Computed values

| formula | space group | system | functional | remark | result |
|---|---|---|---|---|---|
| cubic Cu | Fm-3m | cleavage through a sheet of interstitial B in the (100) plane, boron sheet concentration 3.92/nm², equivalent to 1 in every 4 primitive planar cells, neutral supercell, split at an interlayer distance of 1.79 Å | r2SCAN+rVV10 on r2SCAN geometries | not checked against measurements | change in the rigid work of separation per B atom (from the pure crystal's) -0.67 eV; peak traction (in rigid separation, estimated at r2SCAN's peak opening) 24.0 GPa; relative change in the peak traction (from the pure crystal's, estimated at r2SCAN's peak opening) -4.9 % |
| amorphous ZrO2 on amorphous Al2O3 | - | Zr atom (bonded to 6 O at 1.94 to 2.37 Å; 2.1 Å from the defect's centre; 0.4 Å into the amorphous ZrO2 from the interface) at an O vacancy (charge +2; 0.5 Å into the amorphous Al2O3 from the interface) in a stack | PBEsol ΔSCF on HSE06 geometries | atoms' shifts narrowly missed their lab check; one small model of the interface; includes a wider rearrangement of the stack; not converged with the cell's size | core-level Zr 3d binding-energy shift (relative to the mean line inside the amorphous ZrO2 without the defect) 0.72 eV; initial-state part of the Zr 3d shift (relative to the mean line inside the amorphous ZrO2 without the defect) 0.67 eV |
| amorphous oxide with a metal composition of In:Ga:Zn = 3:1:1 | - | In atom (bonded to 6 O; 3.47 Å from the defect) at interstitial H (charge -1; as H on metal; nearest metals Zn at 1.6 Å, In at 1.9 Å, In at 3.0 Å, In at 3.4 Å and In at 3.5 Å) | r²SCAN | not checked against measurements; a learned potential made the glass; usually not the lowest form at this charge; without the cell's charged background, about 0.2 eV higher per unit of positive charge; with the core hole its sign may differ | initial-state In 1s binding-energy shift (relative to its element's mean in the defect-free film) -0.05 eV; initial-state In 1s binding-energy shift (relative to the same atom without the defect) 0.04 eV |
| the gas-phase silylation Cu(iPr-amd) + SiH2Cl2 → Cu(SiHCl2) + HiPr-amd | - | HiPr-amd: N,N'-diisopropylacetamidine, iPr-amd: N,N'-diisopropylacetamidinate | ωB97X-D3(BJ) | - | Cu-Si distance (new bond in the first product) 2.24 Å; Cu-Si Mayer bond order (new bond in the first product) 1.05; Hirshfeld charge on the Cu in the first product 0.28 e; H-N distance (new bond in the second product) 1.01 Å; H-N Mayer bond order (new bond in the second product) 0.98 |
| bare Rh(111) | - | band of the symmetric Rh-C stretch of CH2 bonded to C and two Rh (mixed with the skeletal bend at CH2 bonded to C and two Rh; skeletal bend at Rh bonded to C and 9 Rh; one mode per cell) at the reacting site before the step Et* + H* → C2H6 (earlier: C2H6 dissociates at a bond to H), 1.0 nm² cell | PBEsol | - | mean length of the stretching bonds 2.122 Å |
| outward diffusion of P at the Pd(100) surface | - | 1.6 P atoms/nm², from its most stable site 2.15 to 4.3 Å deep to that up to 2.15 Å deep | rev-vdW-DF2 | not checked against measurements; the saddle leads to a state with a displaced host atom | rate prefactor (300 °C) 8.4e+12 s⁻¹ |
| dissociation of adsorbed AlCl2F into AlClF* and Cl* on Al-terminated NiAl(100) | - | - | r2SCAN+rVV10//rev-vdW-DF2 | the same calculation in rev-vdW-DF2 missed its lab check | activation barrier from the adsorbed reactant 0.30 eV; energy of the transition state relative to the gas-phase reactant -2.69 eV |
| bixbyite-structure In2O3(111) surface hydroxylated with 3.4 bridge-bonded OH per nm² | - | reaction O-ZnCl* + H2O → O-Zn(OH)* + HCl (co-reactant's ligand exchange; following O-H* + ZnCl2 → O-ZnCl* + HCl; the grafted Zn is bonded to one O and one OH of the surface), 1.78 nm² surface cell | ωB97M-V//r2SCAN+rVV10 | r2SCAN+rVV10 missed its lab check on barriers; a lower path may exist; no saddle was found | activation barrier (from the adsorbed state) 2.51 eV |
| the first transition state in the aqueous oxidation of the Si-Si bond of SiH3-SiH3 (a cluster model of silicon) by H2O2 | - | 6 further explicit waters, etchant at 1 mol/L, multistep oxidation; at this point: Si-O forms and 2 H transfers | ωB97M-V/SMD//B3LYP-D4 | - | Si-Si Wiberg bond order (bond to the leaving group) 0.99; intrinsic atomic orbital charge on the central Si 0.45 e; intrinsic atomic orbital charge on the leaving Si 0.36 e; Si-O Wiberg bond order (forming bond) 0.15 |
| a-GaZnO (Ga:Zn = 1:2) | - | O atom (bonded to 1 Ga and 3 Zn; 3.72 Å from the defect) at an O vacancy (charge +2; the missing O was bonded to 3 Zn; nearest metals Zn at 1.8 Å, Zn at 1.9 Å, Ga at 3.0 Å, Ga at 3.1 Å and Ga at 3.2 Å) | HSE06 on r2SCAN geometries | such values missed their lab check; a learned potential made the glass; includes a lasting rearrangement of the glass | quadrupole coupling C_Q of ¹⁷O -2.95 MHz |
| O interstitial near the amorphous HfO2/amorphous In2O3 interface | - | 1.7 Å into the amorphous HfO2 from interface 2, bonded to 2 In + 1 O at charge +2, bonded to 2 Hf + 1 In at charge -2 | HISS | one site in one model; not converged with the cell's size; its depth differs with its charge; the same calculation in HSE06 missed its lab check | effective correlation energy U (charge +1) 0.08 eV |
| amorphous oxide with a metal composition of In:Ga:Zn = 2:3:1 | - | Zn atom (with a share of the trapped electrons; neighbours O at 1.95, 1.96 and 2.34 Å; nearest metal In at 2.53 Å; 0.93 Å from the defect) at an O vacancy with one H 2.9 Å away (charge -1; as H on metal; the missing O was bonded to 2 In and 2 Ga; the metals nearest to the vacant site are Zn at 0.9 Å, In at 2.2 Å, In at 2.4 Å, Ga at 2.6 Å and Zn at 3.4 Å) | HSE06 on r2SCAN geometries | such values missed their lab check; a learned potential made the glass; metals trap two of the electrons, and in HSE06 such forms are almost never as stable as charge +1; the sign means little, as η is near 1 | quadrupole coupling C_Q of ⁶⁷Zn -33.1 MHz; field-gradient asymmetry η 0.95 |
| rutile GeO2 | P42/mnm | Tc replacing Ge, charge 0, spin 3/2, about D2h symmetry, nucleus: Ge with 6 O at 1.86 to 1.91 Å, 3.46 Å from the atom with the most spin, mean of 4 alike | PBEsol on HSE06 geometries | the isotropic part lacks core polarization | isotropic ⁷³Ge hyperfine coupling a -2.70 MHz; axial ⁷³Ge hyperfine coupling b (A∥ = a + 2b) -0.14 MHz |
| β-Si3N4 | P63/m | P on Si's site next to a vacancy of N, on the N site with 3 Si neighbours at a mean 1.74 Å, net spin 0 μB at charge -2 and 1 μB at charge -3 | DD-r2SCAN | it has rearranged away from the named sites | mass-weighted displacement ΔQ between the charge states (-2/-3) 4.48 amu^½ Å; largest displacement of an atom between the charge states (-2/-3) 0.59 Å |
| Ge_Ga substitutional defect near the Si3N4/GaN interface, polar-face model | - | interface 1 (Si3N4 on Ga-polar GaN(0001)), 3.2 Å into the GaN | HISS | one site in one model; shallow levels aren't counted | stable charge with the Fermi level at the VBM of GaN 1 e; stable charge with the Fermi level at the CBM of GaN -1 e |
| Si (Fd-3m) with V on 3.12% of the Si sites (1.5×10²¹ cm⁻³) | - | periodic array of neutral dopants, at the undoped r2SCAN lattice, no spin-orbit coupling | HSE06 on r2SCAN geometries | not checked against measurements; its carriers are neither clearly free nor bound; the valence band edge is ill-defined | mean energy of the minority-spin V d level in the valence band (above the valence band edge) -0.11 eV; bottom of the minority-spin V d level in the valence band (above the valence band edge) -0.12 eV; top of the minority-spin V d level in the valence band (above the valence band edge) -0.08 eV; filling of the minority-spin V d level in the valence band 55 %; share on V of the minority-spin V d level in the valence band 26 % |
| Ti at the Σ9 symmetric tilt grain boundary with [1-10] tilt axis and (221) habit plane in fcc Ir | - | 1 solute atom per 0.89 nm² | r²SCAN | only its sign was checked against measurements | Rice-Wang change in the work of separation per solute atom (negative if embrittling) (solute at its most stable site on either fracture surface) -0.35 eV; change in the work of separation per area (solute at its most stable site on either fracture surface) -0.06 J/m² |
| a-InGaO (In:Ga = 3:1) | - | In atom (bonded to 5 O at 2.01 to 2.19 Å), defect-free, melt-quenched sample 7 | r²SCAN | such values missed their lab check, which had only other elements; a learned potential made the glass | quadrupole coupling C_Q of ¹¹⁵In -88 MHz; field-gradient asymmetry η 0.48 |
| gas-phase reaction [Lu(OMe)3]2 → 2 Lu(OMe)3 | - | - | a collision-limit estimate on CCSD(T)//PBE0-D3(BJ) | not checked against measurements | log10 of an upper bound on the high-pressure rate constant in s⁻¹ (200 °C) -12.6; log10 of an upper bound on the high-pressure rate constant in s⁻¹ (300 °C) -7.0; log10 of an upper bound on the high-pressure rate constant in s⁻¹ (400 °C) -3.0 |
| amorphous In-Ga oxide (In:Ga = 2:1) | - | 24 Ga atoms, defect-free, quenched sample 7 | HSE06 on r2SCAN geometries | such values missed their lab check; a learned potential made the glass | mean size of the quadrupole coupling C_Q of ⁷¹Ga (over all) 20.0 MHz; mean size of the quadrupole coupling C_Q of ⁷¹Ga (over the 14 bonded to 4 O) 21.9 MHz; mean size of the quadrupole coupling C_Q of ⁷¹Ga (over the 10 bonded to 5 O) 17.3 MHz |
| W diffusion along the (21-31) twin boundary in hcp Ru | - | - | RPBE | the same calculation in r2SCAN missed its lab check | activation energy including any defect formation (along [-12-1-3]) 2.98 eV; activation energy including any defect formation (in the plane, perpendicular to [-12-1-3]) 3.06 eV; activation energy in the easiest direction minus the bulk's -1.92 eV; activation energy in the easiest direction minus the bulk's, plus the segregation energy -2.13 eV |
| gas-phase dissociative electron attachment e⁻ + Hf(iPr)Cl3 → Hf(iPr)Cl2⁻ + Cl | - | - | CCSD(T)//ωB97X-D3(BJ) | not checked against measurements | thermochemical threshold energy at 0 K 4.28 eV |
| the second transition state in the aqueous oxidation of the Si-C bond of Si(OSiH3)2(OH)-CH3 (a cluster model of a low-k organosilicate) by H2SO5 | - | 3 further explicit waters, etchant at 1 mol/L, its parts already together, multistep oxidation; at this point: C-O forms, Si-C breaks, O-O breaks and 2 H transfers | B3LYP-D4/C-PCM | - | Si-C distance (bond to the leaving group) 2.015 Å; magnitude of the imaginary frequency 510 cm-1 |
| zinc-blende SiGe | - | Tc replacing Si, an ordered alloy, charge 0, spin 1/2, about D2d symmetry, nucleus: Si with 4 Ge at 2.40 to 2.41 Å, 3.93 Å from the atom with the most spin, mean of 8 alike | HSE06 | the isotropic part lacks core polarization | isotropic ²⁹Si hyperfine coupling a -2.37 MHz; axial ²⁹Si hyperfine coupling b (A∥ = a + 2b) -0.28 MHz |
| RuAl | Pm-3m | Os on Ru's site | optB86b-vdW on r2SCAN geometries | not checked against measurements | solution energy (against bulk Os and bulk Ru) 0.53 eV |
| solid Os(tmeda)(acac)2 | - | hypothetical molecular crystal, P-1, primitive cell containing 2 f.u., structure prototype: the Ru analog | rev-vdW-DF2 | - | mean Os-O bond length 2.044 Å; mean Os-N bond length 2.159 Å; shortest intermolecular H-H contact 2.12 Å; shortest intermolecular C-H contact 2.75 Å; shortest intermolecular O-H contact 2.54 Å |
| gas-phase ion-pair formation e⁻ + ScCp2H → ScCp2⁺ + H⁻ + e⁻ | - | - | B2GP-PLYP-D3(BJ)//ωB97X-D3(BJ) | not checked against measurements | thermochemical threshold energy at 0 K 7.45 eV |
| gas-phase reaction RuH2(PF3)4 → RuH(PF3)4 + H | - | - | a collision-limit estimate on r2SCAN-D4//PBE0-D3(BJ) | not checked against measurements | log10 of an upper bound on the high-pressure rate constant in s⁻¹ (200 °C) -17.0; log10 of an upper bound on the high-pressure rate constant in s⁻¹ (300 °C) -11.1; log10 of an upper bound on the high-pressure rate constant in s⁻¹ (400 °C) -6.9 |
| FE PbZr0.5Ti0.5O3 (tetragonal, P4mm, (001) orientation) between the Rh-terminated faces of two RhAl(001) electrodes shorted together | - | 17 cation planes thick, ending in PbO, ordered alloy, CsCl-type RhAl strained to fit the film, abrupt single-domain model | PBEsol with a finer k-mesh on r2SCAN+rVV10 geometries | the same calculation in r2SCAN+rVV10 missed its lab check; the electrode is strained by up to 5.2%; includes any change in the interface's bonding | change in the electron barrier on polarization switching (pointing away from the electrode minus toward it) 0.46 eV |
| initially clean Si(100)-p(2×2) (asymmetric dimers) with 1.7 HBr/nm² added | - | recoil ejection of H from the surface, primary knock-on atom H, 0.64 Å deeper than the outermost atom, 1 H–Si bond to the slab, directed along the normal toward vacuum, 1.18 nm² cell, 0 K | HSE06 on r2SCAN geometries | the same calculation in r2SCAN missed its lab check on differences between elements' cohesive energies | frozen-atom removal energy (to take neutral H far away with every atom frozen) 3.49 eV |
| HfZrO4 | Pc | W on Hf's site next to a vacancy of O, polar orthorhombic phase, Hf and Zr in alternate (001) planes, charge +3, spin 1/2, on the O site with 2 Hf and 2 Zr at a mean 2.19 Å, about C1 symmetry, nucleus: Zr with 7 O at 2.03 to 2.32 Å, 3.4 Å from the atom with the most spin | PBEsol on HSE06 geometries | - | net spin on the atom (in its Voronoi cell) 0.014 electrons |
| hydroxylated wurtzite ZnO(0001), with 5.6 bridging OH per nm² | - | surface O atom (bonded to H and Zn, and to Cl of the adsorbate; 0.6 Å above the adsorbate-free surface's top heavy atom) beside intact adsorbed Cl2, coverage 0.92 per nm² | HSE06 ΔSCF on r2SCAN+rVV10 geometries | its lab check passed, but had no case like this; the slab has an unscreened polarization field; partly dissociated, with a bond stretched by over 18%; the slab's own field lowers the top's lines by roughly 0.2 eV against the substrate's; at best metastable, as a reacted form is lower; a bond of the surface opens; less sure, as electrons probably drifted into a level that the hole pulls down | core-level O 1s binding energy (from the vacuum level of the adsorbate-free surface, calibrated to one measured line) 535.61 eV; core-level O 1s binding-energy shift (relative to the substrate's own line) 2.50 eV |